Crystal & Space group & System & Functional & Remark & Energy of substitution [eV] \\
\hline
CuZnAl$_4$ & I422, No. 97 & point defect Ag$_{\mathrm{Cu}}$, 1 in 4 & PBEsol & doubtful: it includes the strain energy of another functional's geometry & 0.49 \\